Computed values

amorphous Ga-Zn oxide (Ga:Zn = 5:1), Ga atom (bonded to 4 O; 2.70 Å from the defect) at an O vacancy holding one H (charge -1; as H on metal; the missing O was bonded to 3 Ga; nearest metals Ga at 1.8 Å, Ga at 1.8 Å, Ga at 1.9 Å, Zn at 3.6 Å and Ga at 3.6 Å); r2SCAN meta-GGA (remark: not checked against measurements; a learned potential made the glass; metals trap two of the electrons; without the cell's charged background, about 0.2 eV higher per unit of positive charge; with the core hole its sign may differ); initial-state Ga 1s binding-energy shift (relative to its element's mean in the defect-free film) -0.37 eV; initial-state Ga 1s binding-energy shift (relative to the same atom without the defect) -0.36 eV
a-Ga₂O₃, Ga atom (bonded to 4 O; 2.38 Å from the defect) at an O vacancy holding two H (charge +2; as one H on metal and a hydroxyl; the missing O was bonded to 3 Ga; nearest metals Ga at 1.9 Å, Ga at 2.3 Å, Ga at 2.5 Å, Ga at 2.7 Å and Ga at 2.9 Å); r2SCAN meta-GGA (remark: not checked against measurements; a learned potential made the glass; without the cell's charged background, about 0.2 eV higher per unit of positive charge; with the core hole its sign may differ); initial-state Ga 1s binding-energy shift (relative to its element's mean in the defect-free film) 0.37 eV; initial-state Ga 1s binding-energy shift (relative to the same atom without the defect) 0.43 eV
a-InGaZnO (In:Ga:Zn = 2:3:1), Ga atom (with a share of the trapped electrons; neighbours O at 1.86, 1.88 and 1.94 Å; nearest metal In at 3.07 Å; 1.67 Å from the defect) at an O vacancy (charge 0; the missing O was bonded to 2 In and 2 Ga; nearest metals Ga at 1.7 Å, In at 1.9 Å, Ga at 2.6 Å, In at 2.7 Å and Ga at 3.6 Å); r2SCAN meta-GGA (remark: not checked against measurements; a learned potential made the glass; with the core hole its sign may differ); initial-state Ga 1s binding-energy shift (relative to its element's mean in the defect-free film) -0.33 eV; initial-state Ga 1s binding-energy shift (relative to the same atom without the defect) 0.10 eV
a-InGaZnO (In:Ga:Zn = 1:4:1), Ga atom (bonded to 5 O; to 4 O without the defect; 2.52 Å from the defect) at interstitial H (charge -1; as a hydroxyl; nearest metals Ga at 2.3 Å, Ga at 2.5 Å, Ga at 2.5 Å, Ga at 2.6 Å and Ga at 2.7 Å); r2SCAN meta-GGA (remark: not checked against measurements; a learned potential made the glass; it may ionize in a larger cell; metals trap two of the electrons, and in HSE06 such forms are almost never as stable as charge +1; without the cell's charged background, about 0.2 eV higher per unit of positive charge; with the core hole its sign may differ); initial-state Ga 1s binding-energy shift (relative to its element's mean in the defect-free film) 0.49 eV; initial-state Ga 1s binding-energy shift (relative to the same atom without the defect) -0.06 eV
Ga-Zn-O in the amorphous phase (Ga:Zn at. ratio 1:1), Ga atom (bonded to 4 O; 3.77 Å from the defect) at an O vacancy (charge 0; the missing O was bonded to 2 Ga and 1 Zn; nearest metals Ga at 1.5 Å, Ga at 1.7 Å, Zn at 2.5 Å, Ga at 3.5 Å and Ga at 3.8 Å); r2SCAN meta-GGA (remark: not checked against measurements; a learned potential made the glass; with the core hole its sign may differ); initial-state Ga 1s binding-energy shift (relative to its element's mean in the defect-free film) 0.24 eV; initial-state Ga 1s binding-energy shift (relative to the same atom without the defect) 0.14 eV
Ga-Zn-O in the amorphous phase (Ga:Zn at. ratio 1:2), Ga atom (bonded to 4 O; 3.89 Å from the defect) at interstitial H (charge -1; as H on metal; nearest metals Zn at 1.7 Å, Zn at 1.8 Å, Zn at 1.9 Å, Zn at 2.6 Å and Zn at 3.3 Å); r2SCAN meta-GGA (remark: not checked against measurements; a learned potential made the glass; usually not the lowest form at this charge; without the cell's charged background, about 0.2 eV higher per unit of positive charge; with the core hole its sign may differ); initial-state Ga 1s binding-energy shift (relative to its element's mean in the defect-free film) 0.26 eV; initial-state Ga 1s binding-energy shift (relative to the same atom without the defect) -0.17 eV
amorphous In-Ga oxide (In:Ga = 1:2), Ga atom (bonded to 4 O; 3.76 Å from the defect) at interstitial H (charge +1; as a hydroxyl; nearest metals Ga at 2.4 Å, In at 2.8 Å, Ga at 2.8 Å, In at 3.0 Å and Ga at 3.1 Å); r2SCAN meta-GGA (remark: not checked against measurements; a learned potential made the glass; without the cell's charged background, about 0.2 eV higher per unit of positive charge; with the core hole its sign may differ); initial-state Ga 1s binding-energy shift (relative to its element's mean in the defect-free film) 0.42 eV; initial-state Ga 1s binding-energy shift (relative to the same atom without the defect) 0.01 eV